Simulation summary

1. chalcopyrite magnesium silicon arsenide, (110) surface plane, slab thickness = 10.5 Å: PBEsol+D3(BJ) valence band maximum below the vacuum level 5.18 eV
2. HfTiO4 [P-421m], (100) surface, 7.0 Å film: GGA-PBE valence band maximum below the vacuum level 7.70 eV